- ordered In₀.₂Al₀.₈P₀.₄Sb₀.₆ [Cm]: DFT-PBEsol orientationally averaged effective hole mass (harmonic average) 0.330 mₑ, Voigt–Reuss–Hill shear modulus 31.58 GPa, Young's modulus (Voigt–Reuss–Hill average) 80.82 GPa, maximum phonon frequency at Γ (simulation cell) 404.5 cm-1, Hill-averaged Poisson ratio 0.280, estimated Vickers hardness (empirical correlation) 4.768 GPa
- BaIn2TeSe3 [C2]: DFT-PBEsol incompressibility 27 GPa
- VWSe₂Te₂ [P6̄m2]: rVV10 C13 13.65 GPa, C33 50.96 GPa, C44 12.34 GPa, largest atomic spin magnetic moment 0.928 Bohr magnetons, Hill-averaged Poisson ratio 0.269
- Al₆AsN₅ [P31m]: r2SCAN+rVV10 cell volume per atom 12 Å³/atom